Calculated properties

An O atom (bonded to 1 In and 2 Ga; 3.08 Å from the defect) at an O vacancy holding one H (charge -1; as H on metal; the missing O was bonded to 3 In; nearest metals In at 1.6 Å, In at 2.1 Å, In at 2.2 Å, Ga at 2.9 Å and Ga at 3.5 Å) in amorphous InGaZnO4 generated with a cooling rate of 3 K/ps was studied in DFT-r2SCAN (remark: such values missed their lab check; a learned potential made the glass; metals trap two of the electrons, and in HSE06 such forms are almost never as stable as charge +1), where its NQCC C_Q for ¹⁷O equals 2.30 MHz and its asymmetry η_Q of the quadrupole coupling tensor equals 0.12.